Compound & Symmetry & Case & Method & Result \\
\hline
bixbyite In2O3 & Ia-3 & interstitial O, charge +2 & r²SCAN & Bader atomic charge at a single O site (distance to defect centre: 3.4 Å) -1.28 e; Bader atomic charge at a single O site (distance to defect centre: 3.5 Å) -1.28 e; Bader atomic charge at a single O site (distance to defect centre: 3.6 Å) -1.27 e; Bader atomic charge at a single In site (distance to defect centre: 3.7 Å) 1.92 e; Bader atomic charge at a single O site (distance to defect centre: 4.1 Å) -1.27 e; Bader atomic charge at a single In site (distance to defect centre: 4.3 Å) 1.89 e \\
HfZrO$_4$ & Pc & Si$_{\mathrm{Hf}}$–O$_{\mathrm{i}}$ center, polar orthorhombic phase, Hf and Zr in alternate (001) planes, charge +2, on the O site with 2 Hf at 2.13 to 2.25 Å and 2 Zr at 2.13 to 2.26 Å, atom: O with 1 O at 1.48 Å, 1 Hf at 2.06 Å and 1 Zr at 2.21 Å, part of the defect & r²SCAN & QTAIM atomic charge of O in the ground state -0.68 e \\